Calculated properties

* aqueous acid attack by H$_{3}$O⁺ on cluster-modeled SiO$_{2}$ (SiF$_{3}$-OSi(OH)$_{3}$) with hydrolytic Si-O bond rupture, 1 M etchant, 6 more waters treated explicitly, associative channel: ωB97M-V/C-PCM//B3LYP-D4 (remark: this method missed its lab check; the change with temperature is unreliable; probably too high, as the hydronium must stay beside the bond) log₁₀(k$_{TST}$/s⁻¹) per bond (80 °C, [etchant] = 1 M) 2.2, log₁₀(k$_{TST}$/s⁻¹) per bond (160 °C, [etchant] = 1 M) 2.1